DFT results

When Cl$_4$Cs$_2$F$_2$Ir in C2/m, No. 12 is calculated with HSE06, the calculated energy band gap is 1.7 eV.

When AgIn2S4 in Fd-3m is calculated with r2SCAN, the calculated energy band gap is 0.0 eV.